DFT results

LAK on r2SCAN geometries run on a-InGaZnO4 (low density, 4.75 g/cc), O atom (bonded to 1 In, 1 Ga and 1 Zn; 3.73 Å from the defect) at interstitial H (charge +1; as a hydroxyl; nearest metals Ga at 2.5 Å, Ga at 2.7 Å, In at 2.8 Å, Ga at 3.3 Å and Ga at 3.9 Å) (remark: such values missed their lab check; a learned potential made the glass; includes a lasting rearrangement of the glass) finished: C_Q(¹⁷O) = 5.16 MHz